DFT results

At the rev-vdW-DF2 level, tetragonal MgZrZn in P4/nmm, #129 shows an average volume per atom of 19.7 Å3/atom. At the HSE06+D3 level, triclinic C34H44 in P-1, #2 (at p = 1.5 GPa) shows a calculated min. direct gap of 2.104 eV and a hole effective mass mh* harmonically averaged over directions of 5.013 m_e. According to DFT (PBEsol), rhombohedral Cr2CdC in R3m, #160 (at the lattice parameters of Cr2AlC) has a K0 of 287 GPa. At the HISS level, trigonal CaGe2S3 in P-3m1, #164 shows a single-crystal elastic constant C13 of 45.14 GPa, a single-crystal elastic constant C33 of 119.5 GPa, a single-crystal elastic constant C44 of 60.57 GPa, a Voigt-Reuss-Hill Poisson ratio ν_VRH of 0.218, a polycrystalline longitudinal sound velocity of 5.969 km/s and a shear sound speed (polycrystalline) of 3.582 km/s. At the hybrid DFT (HSE06) level, monoclinic TiMnTe4 in C2/m, #12 shows a calculated band gap of 0.00 eV. At the SCAN+rVV10 level, tetragonal Ca4PSe2Cl in I4/mmm, #139 (remark: doubtful) shows a conduction-band effective mass of 0.41 m_e. At the HSE06+D3 level, trigonal ordered Ga0.5Al0.5Te0.375Se0.125S0.5 in P3m1, #156 (-4.5% axial strain along [11-20] at fixed cross-section) shows a calculated band gap of 1.01 eV. At the N12 level, monoclinic Cd2Hg4S3Se3 in Cm, #8 ((100)-plane biaxial strain: -2.4%, cell clamped out of plane) shows an elastic strain energy of 12.44 meV/atom and a ⟨σ∥⟩ (tension positive) of -2.960 GPa.